Mg₃BN₃ in P4/mmm, tetragonal, beryllium at the magnesium position (BeMg) (4-fold site), 1 in every 12 substituted by LAK (remark: doubtful: it includes the strain energy of another functional's geometry) → substitution energy E_sub 0.90 eV
Hf2TaGe2 in P4/mbm, (100) surface, 10.3 Å film by GAM → density of states within about 0.2 eV of the Fermi energy 0.762 states/eV per atom
YAu₂Si₂ in I4/mmm, tetragonal, tin at the silicon position (SnSi), 1 in every 10 substituted by rMS-RPBEl → density of states within about 0.4 eV of the Fermi energy 0.237 states/eV per atom
PtAuAgZn in P4mm, tetragonal, nickel at the platinum position (NiPt), 1 in every 8 substituted by r2SCAN+rVV10 → substitution energy E_sub 0.82 eV